{"compound": "MgO", "space_group": "Fm-3m", "system": "P on O's site, charge -1", "method": "HSE06 hybrid DFT", "d(P–Mg) for the 6 closest Mg atoms [Å]": 2.25, "P–Mg bond-stretching stiffness for each of the 6 Mg atoms closest to P [eV/Å²]": 10.7}